When Tb6IrI10 (No. 2) is calculated with r2SCAN+rVV10, the VBM offset between the two spin channels is 0.05 eV and the opposite-spin conduction band edge above the CBM is 0.72 eV.
We ran r2SCAN+U on In3UBr7 (No. 1) and found that its VBM offset between the two spin channels is 0.13 eV and its opposite-spin conduction band edge above the CBM is 1.08 eV.
When AgB2O4 (No. 122) is calculated with r2SCAN, the VBM offset between the two spin channels is 0.24 eV and the opposite-spin conduction band edge above the CBM is 0.02 eV.
When Ba2Ru3O9(OH) (No. 19) is calculated with r2SCAN, the VBM offset between the two spin channels is 0.14 eV and the opposite-spin conduction band edge above the CBM is 0.21 eV.
When MnF5 (No. 62) is calculated with r2SCAN+U+rVV10, the VBM offset between the two spin channels is 0.42 eV and the opposite-spin conduction band edge above the CBM is 2.14 eV.
When monoclinic GdAB (No. 5) is calculated with r2SCAN, the VBM offset between the two spin channels is 0.02 eV and the opposite-spin conduction band edge above the CBM is 1.29 eV.
When TlMgNpCl6 (No. 163) is calculated with r2SCAN+U, the VBM offset between the two spin channels is 1.34 eV and the opposite-spin conduction band edge above the CBM is 0.83 eV.
We ran r2SCAN+U on BaNpTiO6 (No. 163) and found that its VBM offset between the two spin channels is 0.31 eV and its opposite-spin conduction band edge above the CBM is 0.23 eV.
When C6H16Cl4CoN2 (No. 15) is calculated with r2SCAN+rVV10, the VBM offset between the two spin channels is 0.86 eV and the opposite-spin conduction band edge above the CBM is 2.36 eV.
We ran r2SCAN+U+rVV10 on FrMoBr6 (C2/c) and found that its VBM offset between the two spin channels is 0.27 eV and its opposite-spin conduction band edge above the CBM is 1.42 eV.
When Bi17W3O34 (No. 1) is calculated with r2SCAN+U, the VBM offset between the two spin channels is 1.50 eV and the opposite-spin conduction band edge above the CBM is 0.44 eV.
When Sr2La2Cr3MoO12 (C2/m) is calculated with r2SCAN+U, the VBM offset between the two spin channels is 0.46 eV and the opposite-spin conduction band edge above the CBM is 0.70 eV.
When C26H36MnN2O14 (No. 2) is calculated with r2SCAN+rVV10, the VBM offset between the two spin channels is 1.53 eV and the opposite-spin conduction band edge above the CBM is 0.00 eV.
We ran r2SCAN+rVV10 on C22H24N4NiO8 (P-1) and found that its VBM offset between the two spin channels is 0.12 eV and its opposite-spin conduction band edge above the CBM is 0.02 eV.
We ran r2SCAN on ZnMnCr4S8 (No. 216) and found that its VBM offset between the two spin channels is 0.36 eV and its opposite-spin conduction band edge above the CBM is 0.23 eV.
When RbZnMoF6 (Imma) is calculated with r2SCAN+U, the VBM offset between the two spin channels is 1.39 eV and the opposite-spin conduction band edge above the CBM is 0.15 eV.